We ran rev-vdW-DF2 on SiHCl3(ads) on TaSi2(10-12) (Si-term., 7.9 CH3O/nm² preadsorbed) (surface cell area 1.53 nm²) (remark: the surface itself rearranges; the layer rearranges into a lower form than its reference; an adsorbed state may be short-lived; the layer has a lower arrangement that the search missed; the search may have missed a lower arrangement of the layer; may include a further rebuilding of the surface) and found that its longest Cl-Si bond length in the adsorbate is 2.06 angstrom and its intra-adsorbate Si–H bond length is 1.48 angstrom.
When SiHCl3 adsorbed on Si-terminated MnP-type RhSi(011) (axes b < a < c) precovered with 7.6 Cl per nm² (1.58 nm² cell) is calculated with rev-vdW-DF2, the longest Cl-Si bond length in the adsorbate is 2.05 angstrom and the intra-adsorbate Si–H bond length is 1.48 angstrom.